| compound | symmetry | case | method | mean density of states in a window of roughly ±0.4 eV centred on EF [states/eV per atom] |
|---|---|---|---|---|
| barium magnesium germanide (BaMg4Ge3) | P4/mmm, tetragonal | neutral Ge vacancy (5-fold site), 32-atom host supercell | DFT-HSE06 | 0.114 |
| Cu2Al3 intermetallic | P-3m1, trigonal | - | HSE12s | 0.217 |
| Ta2Ru5Co | P4/mmm | Nb substituting for Ta (next to 4 Co and 8 Ru), 25% Nb | mBEEF | 1.073 |
| Cu3AsS4 | P-43m, cubic | Na at the As position, 1 out of 4 | mBEEF | 0.504 |